## low-density non-crystalline InGaZnO4 (mass density 5.53 g/cm³), Ga atom (neighbours O at 1.83, 1.83, 1.84 and 1.85 Å; nearest metal In at 3.04 Å; 4.77 Å from the defect) at an O vacancy (charge +1; the missing O was bonded to 1 Ga and 2 Zn; nearest metals Ga at 1.6 Å, Zn at 1.9 Å, Ga at 3.0 Å, Zn at 3.2 Å and Ga at 3.7 Å)
LAK on r²SCAN geometries results
remark: not checked against measurements; a learned potential made the glass; the isotropic part lacks core polarization; this form is never the stable one in HSE06
isotropic ⁶⁹Ga hyperfine coupling: 22.2 MHz
principal ⁶⁹Ga hyperfine value (smallest in size): 20.5 MHz
principal ⁶⁹Ga hyperfine value (middle in size): 20.6 MHz
principal ⁶⁹Ga hyperfine value (largest in size): 25.5 MHz

## amorphous Ga2O3, Ga atom (neighbours O at 1.91, 1.92, 1.99 and 2.16 Å; nearest metal Ga at 2.98 Å; 2.01 Å from the defect) with the most spin in its sphere at an O vacancy holding one H (charge 0; as H on metal; the missing O was bonded to 3 Ga; nearest metals Ga at 1.9 Å, Ga at 2.0 Å, Ga at 2.4 Å, Ga at 3.4 Å and Ga at 3.6 Å)
DFT (r2SCAN) results
remark: not checked against measurements; a learned potential made the glass; it may ionize in a larger cell; this method's Ga and In couplings were 30 to 70% too small in two measured radicals; the isotropic part lacks core polarization; this form is never the stable one in HSE06
isotropic ⁶⁹Ga hyperfine coupling: 4222 MHz
principal ⁶⁹Ga hyperfine value (smallest in size): 4176 MHz
principal ⁶⁹Ga hyperfine value (middle in size): 4178 MHz
principal ⁶⁹Ga hyperfine value (largest in size): 4312 MHz